Simulation summary

| formula | symmetry | system | method | maximum first-shell bond length around germanium [Å] | perpendicular strain ε_⊥ along the (100) normal [%] |
|---|---|---|---|---|---|
| orthorhombic ordered Sn0.75Ge0.25O2 | Immm | biaxially strained by +1% in the (100) plane | r²SCAN | 1.990 | -0.640 |